Relaxed structures from a DFT study of the reaction O-H* + InMe3 → O-InMe2* + CH4 (first ligand exchange) on α-quartz SiO2(10-10) with 7.6 vicinal silanols per nm²

They can include metastable forms and reference structures, such as a clean host or a free molecule. Learned potentials proposed many of the starting structures, and made any amorphous part.

A slab (C3H29InO70Si30), relaxed in r2SCAN+rVV10 with the first 50 atoms held:
133
Lattice="11.1211 0 0 0.9374 11.7659 0 0 0 25" pbc="T T F"
O 2.27 1.44 6
O 9.13 3.794 6
O 4.869 6.147 6
O 11.729 8.5 6
O 7.468 10.853 6
H 9.507 0.821 6.15
H 1.326 1.627 6.058
H 5.245 3.174 6.15
H 8.186 3.98 6.058
H 0.985 5.527 6.15
H 3.925 6.333 6.058
H 7.845 7.88 6.15
H 10.785 8.686 6.058
H 3.584 10.234 6.15
H 6.524 11.04 6.058
O 10.154 1.363 6.607
O 5.893 3.716 6.607
O 1.633 6.069 6.607
O 8.493 8.422 6.607
O 4.232 10.776 6.607
Si 2.844 0.477 7.166
Si 9.704 2.83 7.166
Si 5.443 5.183 7.166
Si 1.182 7.536 7.166
Si 8.042 9.889 7.166
O 4.239 1.069 7.729
O 11.099 3.422 7.729
O 6.838 5.776 7.729
O 2.577 8.129 7.729
O 9.437 10.482 7.729
O 1.736 0.404 8.335
O 8.596 2.757 8.335
O 4.335 5.111 8.335
O 11.195 7.464 8.335
O 6.935 9.817 8.335
O 6.589 1.14 8.897
O 2.328 3.493 8.897
O 9.188 5.846 8.897
O 4.928 8.199 8.897
O 11.788 10.553 8.897
Si 5.005 1.33 9.123
Si 0.744 3.684 9.123
Si 7.604 6.037 9.123
Si 3.343 8.39 9.123
Si 10.203 10.743 9.123
Si 8.002 1.723 9.425
Si 3.741 4.076 9.425
Si 10.601 6.429 9.425
Si 6.34 8.782 9.425
Si 2.079 11.135 9.425
O 9.006 0.484 9.65
O 4.745 2.835 9.654
O 0.482 5.188 9.652
O 7.343 7.542 9.652
O 3.083 9.895 9.653
O 4.43 0.275 10.198
O 11.325 2.639 10.233
O 7.057 4.985 10.212
O 2.771 7.337 10.207
O 9.657 9.7 10.229
O 0.941 0.151 10.821
O 7.815 2.51 10.819
O 3.535 4.857 10.818
O 10.4 7.218 10.818
O 6.136 9.566 10.817
Si 0.637 1.625 11.409
Si 7.506 3.99 11.395
Si 3.194 6.329 11.391
Si 10.081 8.689 11.415
Si 5.809 11.044 11.382
O 1.984 2.175 12.12
O 8.848 4.558 12.103
O 4.518 6.914 12.106
O 11.425 9.255 12.126
O 7.143 11.637 12.073
O 10.524 1.512 12.446
O 6.272 3.9 12.424
O 1.951 6.197 12.411
O 8.849 8.581 12.45
O 4.586 10.943 12.424
O 4.34 2.327 13.306
O 6.891 6.972 13.268
O 2.646 9.392 13.319
O 9.487 11.66 13.262
O 11.154 4.651 13.407
Si 6.976 0.191 13.451
Si 2.753 2.546 13.488
Si 9.567 4.91 13.507
Si 5.317 7.237 13.469
Si 1.06 9.605 13.506
Si 9.972 0.575 13.641
Si 5.788 2.969 13.655
Si 1.492 5.306 13.686
Si 8.313 7.662 13.677
Si 4.103 10.015 13.662
O 6.822 1.745 13.847
O 2.522 4.082 13.906
O 9.346 6.444 13.917
O 5.124 8.786 13.87
O 11.938 11.14 13.948
O 2.202 1.562 14.671
O 8.99 3.925 14.687
O 4.783 6.271 14.678
O 11.646 8.609 14.685
O 7.346 11.022 14.666
H 9.511 2.406 14.881
H 2.855 0.002 14.996
O 9.86 1.481 14.985
O 5.888 3.819 15.024
H 8.076 4.028 14.999
H 5.472 4.706 15.022
O 1.635 6.191 15.027
H 3.863 6.355 14.973
H 1.202 7.072 15.02
O 8.249 8.497 15.044
H 7.893 9.405 15.005
O 4.207 10.88 15.022
H 6.425 11.122 14.952
H 11.128 8.996 15.408
H 1.81 1.938 15.472
H 10.054 10.402 16.241
H 11.746 10.227 16.841
H 0.847 2.799 16.897
H 7.399 2.003 16.956
C 10.748 10.61 17.062
In 9.926 1.012 17.316
H 1.585 1.206 17.307
C 0.786 1.914 17.542
C 8.149 2.185 17.728
H 8.378 3.252 17.746
H 10.367 10.102 17.948
H 0.965 2.271 18.557
H 7.708 1.918 18.689

A slab (C3H29InO70Si30), relaxed in r2SCAN+rVV10 with the first 50 atoms held:
133
Lattice="11.1211 0 0 0.9374 11.7659 0 0 0 25" pbc="T T F"
O 2.27 1.44 6
O 9.13 3.794 6
O 4.869 6.147 6
O 11.729 8.5 6
O 7.468 10.853 6
H 9.507 0.821 6.15
H 1.326 1.627 6.058
H 5.245 3.174 6.15
H 8.186 3.98 6.058
H 0.985 5.527 6.15
H 3.925 6.333 6.058
H 7.845 7.88 6.15
H 10.785 8.686 6.058
H 3.584 10.234 6.15
H 6.524 11.04 6.058
O 10.154 1.363 6.607
O 5.893 3.716 6.607
O 1.633 6.069 6.607
O 8.493 8.422 6.607
O 4.232 10.776 6.607
Si 2.844 0.477 7.166
Si 9.704 2.83 7.166
Si 5.443 5.183 7.166
Si 1.182 7.536 7.166
Si 8.042 9.889 7.166
O 4.239 1.069 7.729
O 11.099 3.422 7.729
O 6.838 5.776 7.729
O 2.577 8.129 7.729
O 9.437 10.482 7.729
O 1.736 0.404 8.335
O 8.596 2.757 8.335
O 4.335 5.111 8.335
O 11.195 7.464 8.335
O 6.935 9.817 8.335
O 6.589 1.14 8.897
O 2.328 3.493 8.897
O 9.188 5.846 8.897
O 4.928 8.199 8.897
O 11.788 10.553 8.897
Si 5.005 1.33 9.123
Si 0.744 3.684 9.123
Si 7.604 6.037 9.123
Si 3.343 8.39 9.123
Si 10.203 10.743 9.123
Si 8.002 1.723 9.425
Si 3.741 4.076 9.425
Si 10.601 6.429 9.425
Si 6.34 8.782 9.425
Si 2.079 11.135 9.425
O 0.485 5.19 9.65
O 9.004 0.482 9.652
O 4.745 2.835 9.653
O 7.344 7.542 9.654
O 3.081 9.894 9.652
O 4.432 0.277 10.206
O 11.318 2.64 10.229
O 7.028 4.981 10.197
O 2.803 7.346 10.233
O 9.656 9.691 10.212
O 0.941 0.159 10.818
O 7.798 2.506 10.817
O 3.54 4.858 10.821
O 10.415 7.217 10.819
O 6.134 9.563 10.818
Si 0.622 1.63 11.415
Si 7.468 3.984 11.381
Si 3.235 6.331 11.41
Si 10.104 8.696 11.395
Si 5.791 11.035 11.391
O 1.966 2.197 12.125
O 8.802 4.579 12.072
O 4.581 6.881 12.124
O 11.445 9.264 12.105
O 7.114 11.62 12.108
O 6.244 3.881 12.421
O 2 6.218 12.447
O 8.868 8.604 12.422
O 4.546 10.901 12.409
O 10.512 1.521 12.45
O 4.305 2.335 13.326
O 11.146 4.6 13.26
O 6.936 7.035 13.31
O 9.488 11.679 13.266
O 2.629 9.358 13.411
Si 6.977 0.177 13.47
Si 2.719 2.547 13.508
Si 9.572 4.897 13.45
Si 5.349 7.254 13.491
Si 1.041 9.616 13.51
Si 1.447 5.282 13.642
Si 9.972 0.603 13.677
Si 5.764 2.956 13.662
Si 8.386 7.676 13.655
Si 4.088 10.014 13.687
O 9.42 6.452 13.846
O 6.784 1.727 13.87
O 2.476 4.083 13.95
O 5.118 8.79 13.909
O 11.942 11.151 13.92
O 2.179 1.553 14.685
O 9.003 3.962 14.663
O 4.799 6.268 14.673
O 11.585 8.632 14.69
O 7.381 10.977 14.679
H 0.985 7.111 14.884
H 2.861 0.016 15.017
O 9.906 1.439 15.043
H 9.549 2.347 15.004
O 5.876 3.824 15.02
H 8.082 4.065 14.951
H 5.459 4.711 14.994
O 1.334 6.186 14.986
O 8.492 8.528 15.023
H 10.67 8.732 14.999
H 8.074 9.415 15.022
O 4.234 10.903 15.024
H 6.461 11.061 14.974
H 1.652 1.94 15.402
H 4.409 6.638 15.477
H 0.545 3.333 16.217
H 2.213 3.124 16.872
H 3.45 7.443 16.923
H 9.96 6.681 16.984
C 1.217 3.53 17.058
In 1.375 5.695 17.315
H 4.159 5.834 17.31
C 3.373 6.551 17.557
C 10.74 6.904 17.715
H 10.977 7.967 17.659
H 0.797 3.034 17.933
H 3.558 6.892 18.577
H 10.334 6.701 18.707

A slab (C3H29InO70Si30), relaxed in r2SCAN+rVV10 with the first 50 atoms held:
133
Lattice="11.1211 0 0 0.9374 11.7659 0 0 0 25" pbc="T T F"
O 2.27 1.44 6
O 9.13 3.794 6
O 4.869 6.147 6
O 11.729 8.5 6
O 7.468 10.853 6
H 9.507 0.821 6.15
H 1.326 1.627 6.058
H 5.245 3.174 6.15
H 8.186 3.98 6.058
H 0.985 5.527 6.15
H 3.925 6.333 6.058
H 7.845 7.88 6.15
H 10.785 8.686 6.058
H 3.584 10.234 6.15
H 6.524 11.04 6.058
O 10.154 1.363 6.607
O 5.893 3.716 6.607
O 1.633 6.069 6.607
O 8.493 8.422 6.607
O 4.232 10.776 6.607
Si 2.844 0.477 7.166
Si 9.704 2.83 7.166
Si 5.443 5.183 7.166
Si 1.182 7.536 7.166
Si 8.042 9.889 7.166
O 4.239 1.069 7.729
O 11.099 3.422 7.729
O 6.838 5.776 7.729
O 2.577 8.129 7.729
O 9.437 10.482 7.729
O 1.736 0.404 8.335
O 8.596 2.757 8.335
O 4.335 5.111 8.335
O 11.195 7.464 8.335
O 6.935 9.817 8.335
O 6.589 1.14 8.897
O 2.328 3.493 8.897
O 9.188 5.846 8.897
O 4.928 8.199 8.897
O 11.788 10.553 8.897
Si 5.005 1.33 9.123
Si 0.744 3.684 9.123
Si 7.604 6.037 9.123
Si 3.343 8.39 9.123
Si 10.203 10.743 9.123
Si 8.002 1.723 9.425
Si 3.741 4.076 9.425
Si 10.601 6.429 9.425
Si 6.34 8.782 9.425
Si 2.079 11.135 9.425
O 9.005 0.482 9.652
O 4.744 2.836 9.65
O 0.487 5.19 9.652
O 7.343 7.542 9.651
O 3.08 9.894 9.652
O 4.455 0.282 10.215
O 11.273 2.63 10.193
O 7.066 4.997 10.24
O 2.816 7.346 10.231
O 9.643 9.695 10.217
O 0.927 0.154 10.814
O 7.792 2.505 10.819
O 3.556 4.862 10.819
O 10.4 7.214 10.816
O 6.132 9.567 10.818
Si 0.561 1.623 11.382
Si 7.483 3.975 11.42
Si 3.226 6.329 11.408
Si 10.045 8.678 11.4
Si 5.786 11.036 11.404
O 1.871 2.232 12.102
O 8.832 4.52 12.137
O 4.544 6.865 12.19
O 11.355 9.25 12.157
O 7.096 11.588 12.177
O 10.43 1.486 12.388
O 1.956 6.23 12.392
O 8.772 8.537 12.384
O 4.497 10.925 12.369
O 6.25 3.867 12.455
O 4.259 2.242 13.205
Si 2.697 2.548 13.447
O 11.179 4.664 13.352
O 2.599 9.347 13.376
O 9.449 11.719 13.402
Si 9.59 4.897 13.51
O 6.874 7.02 13.484
Si 1.013 9.599 13.527
Si 6.923 0.185 13.554
Si 5.29 7.295 13.551
Si 9.972 0.608 13.674
Si 5.668 2.936 13.652
Si 1.509 5.317 13.651
Si 8.35 7.673 13.687
Si 4.039 10.05 13.651
O 2.56 4.109 13.839
O 6.698 1.729 13.942
O 9.382 6.45 13.887
O 5.108 8.858 13.861
O 11.943 11.154 13.895
O 2.15 1.616 14.676
O 9.04 3.949 14.716
O 11.602 8.638 14.738
O 4.689 6.42 14.82
O 7.35 10.973 14.761
H 2.799 0.064 14.983
O 10.121 1.508 15.005
H 1.226 1.702 14.958
H 9.685 2.386 15.01
O 5.52 3.768 15.014
H 5.17 4.672 14.977
O 1.665 6.205 14.996
H 3.721 6.427 14.968
H 1.215 7.076 15.012
O 8.55 8.576 15.012
H 10.668 8.693 15.002
H 8.102 9.45 15.032
O 4.149 10.94 14.989
H 6.43 11.022 15.064
H 8.527 4.359 15.435
H 7.838 6.002 16.027
H 7.185 4.507 16.807
C 7.405 5.568 16.931
H 4.839 9.292 16.88
H 6.609 9.151 16.959
H 3.746 4.574 17.284
In 5.536 6.649 17.303
C 5.67 8.81 17.394
H 2.856 6.067 17.64
H 8.121 5.711 17.742
C 3.772 5.512 17.842
H 5.646 9.13 18.438
H 3.795 5.268 18.906

A slab (C3H29InO70Si30), relaxed in r2SCAN+rVV10 with the first 50 atoms held:
133
Lattice="11.1211 0 0 0.9374 11.7659 0 0 0 25" pbc="T T F"
O 2.27 1.44 6
O 9.13 3.794 6
O 4.869 6.147 6
O 11.729 8.5 6
O 7.468 10.853 6
H 1.326 1.627 6.058
H 8.186 3.98 6.058
H 3.925 6.333 6.058
H 10.785 8.686 6.058
H 6.524 11.04 6.058
H 9.506 0.821 6.15
H 5.246 3.174 6.15
H 0.985 5.527 6.15
H 7.845 7.88 6.15
H 3.584 10.234 6.15
O 10.154 1.363 6.607
O 5.894 3.716 6.607
O 1.632 6.069 6.607
O 8.493 8.422 6.607
O 4.232 10.776 6.607
Si 2.844 0.477 7.166
Si 9.704 2.83 7.166
Si 5.443 5.183 7.166
Si 1.182 7.536 7.166
Si 8.042 9.89 7.166
O 4.239 1.069 7.729
O 11.099 3.422 7.729
O 6.838 5.776 7.729
O 2.577 8.129 7.729
O 9.437 10.482 7.729
O 1.736 0.404 8.334
O 8.596 2.757 8.334
O 4.335 5.11 8.334
O 11.196 7.464 8.334
O 6.935 9.817 8.334
O 6.589 1.14 8.897
O 2.328 3.493 8.897
O 9.188 5.846 8.897
O 4.928 8.199 8.897
O 11.788 10.552 8.897
Si 5.005 1.33 9.123
Si 0.744 3.684 9.123
Si 7.604 6.037 9.123
Si 3.343 8.39 9.123
Si 10.203 10.743 9.123
Si 8.002 1.723 9.425
Si 3.741 4.076 9.425
Si 10.601 6.429 9.425
Si 6.34 8.782 9.425
Si 2.079 11.135 9.425
O 3.084 9.896 9.65
O 9.006 0.482 9.653
O 4.742 2.835 9.652
O 0.483 5.189 9.652
O 7.344 7.542 9.653
O 4.463 0.285 10.232
O 11.317 2.632 10.213
O 7.033 4.984 10.208
O 2.798 7.347 10.23
O 9.629 9.688 10.199
O 0.954 0.157 10.819
O 7.796 2.504 10.817
O 3.54 4.865 10.817
O 10.396 7.213 10.816
O 6.139 9.563 10.82
Si 0.648 1.637 11.394
Si 7.459 3.977 11.391
Si 3.223 6.336 11.416
Si 10.07 8.69 11.383
Si 5.836 11.038 11.408
O 1.991 2.206 12.098
O 8.788 4.559 12.1
O 4.568 6.9 12.125
O 11.406 9.282 12.073
O 7.184 11.59 12.115
O 10.538 1.549 12.428
O 6.221 3.847 12.418
O 8.847 8.589 12.425
O 4.604 10.925 12.448
O 1.993 6.229 12.452
O 11.158 4.617 13.268
O 6.909 7.036 13.322
O 2.63 9.307 13.26
O 9.541 11.738 13.298
O 4.299 2.296 13.396
Si 7.017 0.191 13.483
Si 2.713 2.556 13.501
Si 9.584 4.882 13.466
Si 5.323 7.25 13.507
Si 1.056 9.602 13.45
Si 4.053 9.987 13.642
Si 10.05 0.614 13.655
Si 5.756 2.951 13.686
Si 1.458 5.308 13.678
Si 8.367 7.659 13.662
O 0.901 11.156 13.847
O 6.786 1.726 13.906
O 2.493 4.09 13.914
O 9.389 6.431 13.866
O 5.082 8.786 13.947
O 2.138 1.571 14.682
O 9.046 3.916 14.674
O 4.784 6.258 14.686
O 11.613 8.665 14.665
O 7.402 10.97 14.663
H 2.657 0.051 14.88
O 10.143 1.46 15.026
H 1.228 1.678 15.002
H 9.729 2.348 15.023
O 5.888 3.831 15.031
H 8.128 4.006 14.973
H 5.456 4.711 15.023
O 1.394 6.141 15.046
H 1.039 7.05 15.006
O 8.472 8.523 15.023
H 10.694 8.768 14.956
H 8.057 9.411 14.996
O 3.942 10.892 14.986
H 4.268 6.647 15.409
H 7.021 11.346 15.469
H 3.188 8.053 16.263
H 5.154 0.441 16.915
H 4.882 7.873 16.855
H 1.504 11.454 16.971
C 3.889 8.267 17.077
In 4.025 10.436 17.317
H 6.807 10.598 17.298
C 6.017 11.311 17.545
H 1.576 0.937 17.724
C 2.269 11.64 17.729
H 3.51 7.772 17.971
H 6.203 11.648 18.566
H 1.837 11.399 18.701

A slab (C2H25InO70Si30), relaxed in r2SCAN+rVV10 with the first 50 atoms held:
128
Lattice="11.1211 0 0 0.9374 11.7659 0 0 0 25" pbc="T T F"
O 2.27 1.44 6
O 9.13 3.794 6
O 4.869 6.147 6
O 11.729 8.5 6
O 7.468 10.853 6
H 9.507 0.821 6.15
H 1.326 1.627 6.058
H 5.245 3.174 6.15
H 8.186 3.98 6.058
H 0.985 5.527 6.15
H 3.925 6.333 6.058
H 7.845 7.88 6.15
H 10.785 8.686 6.058
H 3.584 10.234 6.15
H 6.524 11.04 6.058
O 10.154 1.363 6.607
O 5.893 3.716 6.607
O 1.633 6.069 6.607
O 8.493 8.422 6.607
O 4.232 10.776 6.607
Si 2.844 0.477 7.166
Si 9.704 2.83 7.166
Si 5.443 5.183 7.166
Si 1.182 7.536 7.166
Si 8.042 9.889 7.166
O 4.239 1.069 7.729
O 11.099 3.422 7.729
O 6.838 5.776 7.729
O 2.577 8.129 7.729
O 9.437 10.482 7.729
O 1.736 0.404 8.335
O 8.596 2.757 8.335
O 4.335 5.111 8.335
O 11.195 7.464 8.335
O 6.935 9.817 8.335
O 6.589 1.14 8.897
O 2.328 3.493 8.897
O 9.188 5.846 8.897
O 4.928 8.199 8.897
O 11.788 10.553 8.897
Si 5.005 1.33 9.123
Si 0.744 3.684 9.123
Si 7.604 6.037 9.123
Si 3.343 8.39 9.123
Si 10.203 10.743 9.123
Si 8.002 1.723 9.425
Si 3.741 4.076 9.425
Si 10.601 6.429 9.425
Si 6.34 8.782 9.425
Si 2.079 11.135 9.425
O 9.005 0.482 9.651
O 4.742 2.835 9.654
O 0.485 5.189 9.651
O 7.343 7.543 9.65
O 3.083 9.895 9.653
O 4.453 0.285 10.224
O 11.291 2.629 10.2
O 7.054 4.992 10.226
O 2.786 7.34 10.212
O 9.643 9.698 10.222
O 0.945 0.155 10.816
O 7.794 2.509 10.818
O 3.545 4.862 10.819
O 10.414 7.219 10.814
O 6.147 9.57 10.818
Si 0.564 1.618 11.388
Si 7.477 3.982 11.412
Si 3.21 6.335 11.395
Si 10.049 8.677 11.403
Si 5.793 11.034 11.406
O 1.863 2.212 12.149
O 4.542 6.918 12.117
O 8.784 4.551 12.163
O 11.355 9.266 12.161
O 7.101 11.61 12.174
O 10.406 1.466 12.354
O 6.197 3.856 12.404
O 1.964 6.228 12.408
O 8.784 8.517 12.391
O 4.522 10.897 12.391
O 4.229 2.292 13.335
O 11.136 4.68 13.351
O 6.86 7.006 13.434
O 2.586 9.368 13.404
O 9.442 11.736 13.449
Si 2.646 2.56 13.511
Si 5.274 7.263 13.512
Si 0.997 9.62 13.537
Si 6.916 0.198 13.557
Si 5.676 2.955 13.631
Si 9.531 4.849 13.582
Si 9.973 0.635 13.676
Si 1.456 5.332 13.661
Si 8.336 7.646 13.687
Si 4.043 10.029 13.672
O 6.695 1.752 13.937
O 2.5 4.117 13.89
O 9.347 6.425 13.939
O 5.071 8.808 13.911
O 11.936 11.175 13.908
O 2.106 1.613 14.73
O 8.989 3.893 14.735
O 4.673 6.29 14.694
O 11.568 8.668 14.747
O 7.297 11.009 14.762
H 9.727 2.487 14.906
H 5.267 4.765 14.93
H 3.733 6.371 14.932
H 2.815 0.046 15.005
O 10.159 1.583 14.964
H 1.163 1.662 14.966
O 5.694 3.869 14.995
O 1.603 6.221 15.007
H 1.16 7.095 15.016
O 8.497 8.582 14.998
H 10.626 8.714 14.982
H 8.045 9.45 15.005
O 4.191 10.936 15.003
H 6.354 11.043 14.992
In 7.62 3.988 16.376
H 6.69 6.546 16.362
H 6.999 1.365 16.603
H 8.393 6.544 16.838
C 7.438 6.036 16.966
H 8.647 1.623 17.192
C 7.631 2.017 17.203
H 7.14 6.096 18.012
H 7.26 2.029 18.227

A slab (C2H25InO70Si30), relaxed in r2SCAN+rVV10 with the first 50 atoms held:
128
Lattice="11.1211 0 0 0.9374 11.7659 0 0 0 25" pbc="T T F"
O 2.27 1.44 6
O 9.13 3.794 6
O 4.869 6.147 6
O 11.729 8.5 6
O 7.468 10.853 6
H 9.507 0.821 6.15
H 1.326 1.627 6.058
H 5.245 3.174 6.15
H 8.186 3.98 6.058
H 0.985 5.527 6.15
H 3.925 6.333 6.058
H 7.845 7.88 6.15
H 10.785 8.686 6.058
H 3.584 10.234 6.15
H 6.524 11.04 6.058
O 10.154 1.363 6.607
O 5.893 3.716 6.607
O 1.633 6.069 6.607
O 8.493 8.422 6.607
O 4.232 10.776 6.607
Si 2.844 0.477 7.166
Si 9.704 2.83 7.166
Si 5.443 5.183 7.166
Si 1.182 7.536 7.166
Si 8.042 9.889 7.166
O 4.239 1.069 7.729
O 11.099 3.422 7.729
O 6.838 5.776 7.729
O 2.577 8.129 7.729
O 9.437 10.482 7.729
O 1.736 0.404 8.335
O 8.596 2.757 8.335
O 4.335 5.111 8.335
O 11.195 7.464 8.335
O 6.935 9.817 8.335
O 6.589 1.14 8.897
O 2.328 3.493 8.897
O 9.188 5.846 8.897
O 4.928 8.199 8.897
O 11.788 10.553 8.897
Si 5.005 1.33 9.123
Si 0.744 3.684 9.123
Si 7.604 6.037 9.123
Si 3.343 8.39 9.123
Si 10.203 10.743 9.123
Si 8.002 1.723 9.425
Si 3.741 4.076 9.425
Si 10.601 6.429 9.425
Si 6.34 8.782 9.425
Si 2.079 11.135 9.425
O 9.005 0.482 9.651
O 4.742 2.835 9.654
O 0.485 5.189 9.651
O 7.343 7.543 9.65
O 3.083 9.895 9.653
O 4.453 0.285 10.223
O 11.291 2.629 10.2
O 7.054 4.992 10.226
O 2.787 7.34 10.212
O 9.643 9.698 10.221
O 0.945 0.155 10.816
O 7.794 2.509 10.818
O 3.546 4.862 10.819
O 10.414 7.219 10.814
O 6.146 9.57 10.818
Si 0.565 1.618 11.388
Si 7.478 3.982 11.412
Si 3.211 6.335 11.396
Si 10.049 8.677 11.403
Si 5.795 11.034 11.405
O 1.865 2.212 12.148
O 4.543 6.917 12.118
O 8.785 4.551 12.161
O 11.354 9.266 12.161
O 7.104 11.61 12.169
O 10.408 1.468 12.355
O 6.199 3.856 12.405
O 1.965 6.229 12.408
O 8.783 8.517 12.39
O 4.526 10.898 12.394
O 4.23 2.292 13.335
O 11.137 4.68 13.35
O 6.86 7.005 13.437
O 2.587 9.369 13.4
O 9.444 11.737 13.448
Si 2.646 2.56 13.511
Si 5.275 7.262 13.514
Si 0.999 9.62 13.536
Si 6.917 0.197 13.553
Si 5.677 2.953 13.632
Si 9.533 4.85 13.58
Si 9.975 0.635 13.677
Si 1.457 5.332 13.66
Si 8.336 7.646 13.686
Si 4.044 10.029 13.673
O 6.694 1.75 13.936
O 2.501 4.117 13.89
O 9.35 6.427 13.936
O 5.071 8.806 13.913
O 11.937 11.175 13.907
O 2.106 1.613 14.73
O 8.99 3.895 14.733
O 4.673 6.289 14.695
O 11.571 8.668 14.747
O 7.301 11.006 14.757
H 9.729 2.486 14.91
H 5.269 4.762 14.932
H 3.732 6.368 14.931
H 2.812 0.045 15.006
O 10.159 1.581 14.967
H 1.163 1.663 14.967
O 5.696 3.867 14.997
O 1.603 6.221 15.007
H 1.162 7.096 15.016
O 8.5 8.582 14.997
H 10.629 8.714 14.982
H 8.046 9.449 15.004
O 4.187 10.934 15.005
H 6.362 11.05 15
H 7.7 1.282 16.411
In 7.625 3.991 16.374
H 6.589 6.506 16.465
H 8.336 6.585 16.731
C 7.429 6.036 16.974
C 7.646 2.022 17.205
H 6.746 1.855 17.796
H 8.517 1.904 17.85
H 7.258 6.09 18.049

A slab (C2H25InO70Si30), relaxed in r2SCAN+rVV10 with the first 50 atoms held:
128
Lattice="11.1211 0 0 0.9374 11.7659 0 0 0 25" pbc="T T F"
O 2.27 1.44 6
O 9.13 3.794 6
O 4.869 6.147 6
O 11.729 8.5 6
O 7.468 10.853 6
H 9.507 0.821 6.15
H 1.326 1.627 6.058
H 5.245 3.174 6.15
H 8.186 3.98 6.058
H 0.985 5.527 6.15
H 3.925 6.333 6.058
H 7.845 7.88 6.15
H 10.785 8.686 6.058
H 3.584 10.234 6.15
H 6.524 11.04 6.058
O 10.154 1.363 6.607
O 5.893 3.716 6.607
O 1.633 6.069 6.607
O 8.493 8.422 6.607
O 4.232 10.776 6.607
Si 2.844 0.477 7.166
Si 9.704 2.83 7.166
Si 5.443 5.183 7.166
Si 1.182 7.536 7.166
Si 8.042 9.889 7.166
O 4.239 1.069 7.729
O 11.099 3.422 7.729
O 6.838 5.776 7.729
O 2.577 8.129 7.729
O 9.437 10.482 7.729
O 1.736 0.404 8.335
O 8.596 2.757 8.335
O 4.335 5.111 8.335
O 11.195 7.464 8.335
O 6.935 9.817 8.335
O 6.589 1.14 8.897
O 2.328 3.493 8.897
O 9.188 5.846 8.897
O 4.928 8.199 8.897
O 11.788 10.553 8.897
Si 5.005 1.33 9.123
Si 0.744 3.684 9.123
Si 7.604 6.037 9.123
Si 3.343 8.39 9.123
Si 10.203 10.743 9.123
Si 8.002 1.723 9.425
Si 3.741 4.076 9.425
Si 10.601 6.429 9.425
Si 6.34 8.782 9.425
Si 2.079 11.135 9.425
O 9.005 0.482 9.652
O 4.746 2.835 9.65
O 0.483 5.19 9.651
O 7.343 7.542 9.656
O 3.082 9.895 9.655
O 4.426 0.281 10.215
O 11.329 2.639 10.235
O 7.041 4.979 10.197
O 2.807 7.348 10.233
O 9.635 9.689 10.201
O 0.949 0.156 10.822
O 7.813 2.505 10.818
O 3.544 4.862 10.818
O 10.401 7.215 10.817
O 6.123 9.566 10.817
Si 0.668 1.638 11.42
Si 7.484 3.984 11.379
Si 3.236 6.333 11.412
Si 10.061 8.689 11.385
Si 5.808 11.04 11.392
O 2.032 2.202 12.088
O 8.817 4.569 12.084
O 11.392 9.271 12.104
O 7.145 11.632 12.072
O 4.554 6.886 12.161
O 6.244 3.882 12.395
O 1.962 6.219 12.409
O 8.815 8.585 12.399
O 10.589 1.542 12.494
O 4.605 10.905 12.475
O 9.539 11.679 13.172
O 11.146 4.62 13.331
O 2.606 9.321 13.346
Si 7.039 0.2 13.411
O 4.348 2.323 13.362
O 6.908 7.019 13.372
Si 2.749 2.533 13.508
Si 9.563 4.898 13.475
Si 1.021 9.6 13.487
Si 1.473 5.271 13.618
Si 5.301 7.157 13.583
Si 10 0.601 13.675
Si 5.802 2.966 13.655
Si 8.358 7.666 13.654
Si 4.07 9.942 13.653
O 6.838 1.739 13.834
O 9.416 6.46 13.844
O 2.524 4.094 13.885
O 11.951 11.129 13.936
O 5.075 8.732 13.957
O 7.461 10.997 14.636
O 2.118 1.675 14.709
O 8.981 3.971 14.683
O 4.774 6.191 14.733
O 11.592 8.6 14.675
H 2.414 0.758 14.843
H 8.038 4.038 14.917
H 5.539 4.763 14.931
H 1.069 7.08 14.911
H 10.654 8.666 14.93
H 9.535 2.323 15.016
O 5.966 3.861 14.99
O 1.491 6.183 14.992
O 8.533 8.543 15.008
H 8.134 9.437 14.989
O 4.066 10.917 14.98
H 6.572 11.151 14.975
O 9.81 1.388 15.054
H 3.79 10.487 15.8
In 3.383 6.241 16.342
H 2.572 8.834 16.269
H 2.599 3.688 16.68
H 4.305 8.73 16.753
C 3.302 8.323 16.899
H 4.324 3.824 17.068
C 3.347 4.287 17.198
H 3.013 8.454 17.94
H 3.102 4.333 18.258
